DFT results

| Compound | Case | Theory | Remark | ⁷³Ge A-tensor principal component with the smallest absolute value [MHz] | ⁷³Ge hyperfine principal value A2 (ordered by magnitude) [MHz] | ⁷³Ge principal hyperfine coupling constant (largest in magnitude) [MHz] |
|---|---|---|---|---|---|---|
| tetragonal germanium(IV) oxide | Tc substituting for Ge, charge +1, spin 1, about C2h symmetry, nucleus: Ge with 6 O at 1.85 to 1.91 Å, 3.48 Å from the atom with the most spin, mean of 4 alike | HSE | the ground state is unsure; the isotropic part lacks core polarization | -1.77 | -1.78 | -2.37 |